Computed values

According to r2SCAN, an O atom (neighbours Ga at 1.92 Å (which has 4 O), Ga at 1.98 Å (3 O), Ga at 2.03 Å (5 O), Zn at 2.18 Å (4 O); 2.8 Å from the defect) at interstitial H (charge -1; as H on metal; nearest metals Ga at 1.5 Å, Ga at 3.3 Å, Zn at 3.3 Å, Ga at 3.3 Å and Ga at 3.4 Å) in a-Ga-Zn-O (cation ratio Ga:Zn = 2:1) (remark: not checked against measurements; a learned potential made the glass; usually not the lowest form at this charge; includes a lasting rearrangement of the glass; without the cell's charged background, about 0.2 eV higher per unit of positive charge; with the core hole its sign may differ) has an initial-state O 1s core-level binding energy shift relative to the O average in the defect-free film of 0.94 eV and a defect-induced initial-state shift in the O 1s binding energy of the same atom of 0.80 eV.